DFT results

TiRhCuSn in F-43m; optB88-vdW (remark: without LO-TO splitting); highest Γ-point phonon frequency 198 cm^-1
Pd₇Co in Fm3̄m, cubic; HSE12 (remark: doubtful); magnetization M 0.6 μB/atom
Al₅PAs₂Sb₂ in R3m, rhombohedral; PBEsol; direction-averaged hole mass m_h (harmonic mean) 0.232 m₀; G_Hill 35.08 GPa; E_Hill 89.15 GPa; stiffness matrix element C11 117.0 GPa; stiffness matrix element C12 40.37 GPa
Ga₂BP₃ in I4̄m2, tetragonal; PBEsol; cell volume per atom 17 Å^3/atom
GaAlCdSe₃Te in P1, triclinic, +3% biaxial strain in the (100) plane; HSE06; calculated minimum direct band gap 2.386 eV
RbY2TlSe4 in P-6m2; PBEsol; conduction-band effective mass 0.65 m₀
Pd₄YNdLa₂ in Cm, monoclinic; PBEsol; cell volume per atom 23 Å^3/atom
HfAgZn2 in Fm-3m; HSE06 (remark: without LO-TO splitting); highest Γ-point phonon frequency 184 cm^-1
Al₃PtLu₂ in R3̄m, rhombohedral; BEEF-vdW; cell volume per atom 19 Å^3/atom
MgZnCdHgSe4 in I-4; r2SCAN; calculated minimum direct band gap 1.197 eV
Sn₃Si₄ in R3̄m, rhombohedral; PBEsol; lowest q = 0 optical phonon frequency ν_opt (minus sign if imaginary) 31.80 cm^-1; isotropic average of the lattice thermal conductivity tensor at 300 K 31.25 W m-1 K-1; κ_L perpendicular to c at 300 K 35.46 W m-1 K-1; c-axis lattice thermal conductivity at 300 K 22.83 W m-1 K-1; orientation-averaged phonon thermal conductivity at 300 K for isotopically pure material 34.87 W m-1 K-1
BiKF₄ in P4/mmm, tetragonal; HSE06+BSE; binding energy E_b of the lowest-energy direct exciton 1.069 eV; excitation energy of the lowest-lying bright excitonic state 5.106 eV; real part of the complex refractive index at 589 nm with excitonic effects 1.813